Computed values

| Formula | Symmetry | Case | Method | Remark | Result | lab value |
|---|---|---|---|---|---|---|
| orthorhombic ScB3P4 | Imm2 | at 3 GPa | LDA | - | density of states within about 0.2 eV of the Fermi level 0.508 states/eV per atom | - |
| orthorhombic RuNbO4 | Cmmm | - | AM05 | - | density of states within about 0.2 eV of the Fermi level 0.642 states/eV per atom; spin polarisation near the Fermi level -40.50 %; largest spin moment on one atom 0.709 μB | - |
| La2BiTiO6 | Fm-3m | - | r2SCAN | - | density of states within about 0.2 eV of the Fermi level 0.697 states/eV per atom | - |
| Ni4AuCuSn2 | Amm2 | - | SCAN | - | density of states within about 0.2 eV of the Fermi level 0.566 states/eV per atom | - |
| orthorhombic SbCoO2S | Pmm2 | - | PBEsol | not the ground state | density of states within about 0.2 eV of the Fermi level 0.414 states/eV per atom; spin polarisation near the Fermi level -34.48 %; largest spin moment on one atom 1.669 μB | - |
| orthorhombic HfZrNb2N4 | Pmmm | +1.5% biaxial strain in the (100) plane | PBE | - | density of states within about 0.2 eV of the Fermi level 0.459 states/eV per atom; energy relative to the unstrained cell 6.187 meV/atom; mean in-plane stress, positive in tension 6.285 GPa | - |
| tetragonal Mg2CdZnSe4 | P4/mmm | - | PBEsol | doubtful | density of states within about 0.2 eV of the Fermi level 0.114 states/eV per atom | - |
| titanium(III) fluoride | - | sheet, +1% biaxial strain in its plane | WC | - | density of states within about 0.2 eV of the Fermi level 0.991 states/eV per atom; spin polarisation near the Fermi level 100 %; largest spin moment on one atom 0.730 μB | - |
| Ge2C | I-4m2 | - | vdW-DF-cx | doubtful | density of states within about 0.2 eV of the Fermi level 0.031 states/eV per atom | - |
| B2 ScPt | Pm-3m | - | PBEsol | - | density of states within about 0.2 eV of the Fermi level 0.586 states/eV per atom; mean Fermi velocity 7.667 10⁵ m/s; melting point 2161 K | - |
| hexagonal PtVSi | P6_3/mmc | +0.75% biaxial strain in the (0001) plane | rSCAN | - | density of states within about 0.2 eV of the Fermi level 0.586 states/eV per atom; spin polarisation near the Fermi level 40.65 %; largest spin moment on one atom 2.073 μB | - |
| fluorite HfH2 | Fm-3m | - | r2SCAN | - | density of states within about 0.2 eV of the Fermi level 0.390 states/eV per atom; mean Fermi velocity 2.918 10⁵ m/s | - |
| rhombohedral CoPt2NiSi2 | R3m | at 12 GPa | PBEsol | - | density of states within about 0.2 eV of the Fermi level 0.614 states/eV per atom | - |
| TiSe2 | - | sheet, -1.5% biaxial strain in its plane | r2SCAN | - | density of states within about 0.2 eV of the Fermi level 0.222 states/eV per atom; energy relative to the unstrained cell 5.853 meV/atom; mean in-plane stress, positive in tension -1.443 N/m | - |
| monoclinic WCrB8 | C2/m | +2.4% biaxial strain in the (010) plane | PBEsol | - | density of states within about 0.2 eV of the Fermi level 0.106 states/eV per atom; energy relative to the unstrained cell 21.82 meV/atom; mean in-plane stress, positive in tension 17.80 GPa | - |
| PtAgCuAl | Pmmm | +1.6% uniaxial strain along [010] | LAK | - | density of states within about 0.2 eV of the Fermi level 0.326 states/eV per atom; mean Fermi velocity 8.067 10⁵ m/s | - |
| hexagonal BaSrZr2Te6 | P-6m2 | - | revPBE | - | density of states within about 0.2 eV of the Fermi level 0.420 states/eV per atom | - |
| orthorhombic B4AlP4As | Imm2 | - | PBE+D3(BJ) | - | density of states within about 0.2 eV of the Fermi level 0.126 states/eV per atom | - |
| orthorhombic Hf4CN3 | Cmmm | +0.75% uniaxial strain along [010] | PBEsol | - | density of states within about 0.2 eV of the Fermi level 0.242 states/eV per atom; energy relative to the unstrained cell 1.161 meV/atom; uniaxial stress, positive in tension 4.124 GPa | - |
| orthorhombic Fe2Co3PtNi2 | Pmmm | - | AM05 | - | density of states within about 0.2 eV of the Fermi level 0.825 states/eV per atom; spin polarisation near the Fermi level -55.12 %; largest spin moment on one atom 2.792 μB | - |
| MgZr3 | Pm-3m | - | PBEsol | - | density of states within about 0.2 eV of the Fermi level 1.043 states/eV per atom; mean Fermi velocity 2.618 10⁵ m/s; shear modulus (Hill average) 43.87 GPa; Young's modulus (Hill average) 112.3 GPa; elastic constant C11 126.3 GPa; elastic constant C12 64.86 GPa | - |
| RhCuAl4 | P4/mmm | at 10 GPa | PBEsol | - | density of states within about 0.2 eV of the Fermi level 0.429 states/eV per atom | - |
| orthorhombic VPtNi | Imm2 | - | PBE | - | density of states within about 0.2 eV of the Fermi level 0.841 states/eV per atom; mean Fermi velocity 3.464 10⁵ m/s | - |
| orthorhombic HfWSbP | Imm2 | +2.4% biaxial strain in the (001) plane | PBEsol | - | density of states within about 0.2 eV of the Fermi level 0.174 states/eV per atom | - |
| beta-titanium | - | - | r2SCAN | - | density of states within about 0.2 eV of the Fermi level 1.240 states/eV per atom; mean Fermi velocity 3.445 10⁵ m/s; spin polarisation near the Fermi level 11.01 %; shear modulus (Hill average) 11.27 GPa; Young's modulus (Hill average) 32.60 GPa; elastic constant C11 137.6 GPa | shear modulus 15.3 GPa (β (bcc), 1273 K, average computed from measured single-crystal constants); Ti (hcp): Young's modulus 116 GPa (average) |
| TiWO5 | Amm2 | +3.6% biaxial strain in the (001) plane, other dimensions held | PBEsol | doubtful: the average over energy may be far from the value at the Fermi level itself, and can even change the other way | density of states within about 0.2 eV of the Fermi level 0.083 states/eV per atom | - |
| orthorhombic Sr2Zr2Se3Te3 | Amm2 | - | PBE | - | density of states within about 0.2 eV of the Fermi level 0.213 states/eV per atom | - |
| MoReS2Se2 | - | sheet, +4.5% uniaxial strain in its plane, at right angles to a shortest lattice vector | PBEsol | - | density of states within about 0.2 eV of the Fermi level 0.498 states/eV per atom; energy relative to the unstrained cell 14.78 meV/atom; uniaxial stress, positive in tension 3.553 N/m | - |
| tetragonal RuZrCrN3 | I4mm | on the lattice of HfZrCrN3 | PBE | doubtful | density of states within about 0.2 eV of the Fermi level 0.530 states/eV per atom | - |
| trigonal HfZrTiN3 | P3m1 | +3% biaxial strain in the (0001) plane, other dimensions held | WC | - | density of states within about 0.2 eV of the Fermi level 0.357 states/eV per atom | - |
| TaWSe4 | P-6m2 | - | r2SCAN+D3(BJ) | - | density of states within about 0.2 eV of the Fermi level 0.393 states/eV per atom | - |
| rhombohedral InGaNSb | R3m | -1.6% uniaxial strain along [0001] | PBEsol | - | density of states within about 0.2 eV of the Fermi level 0.214 states/eV per atom; uniaxial stress, positive in tension -1.722 GPa | - |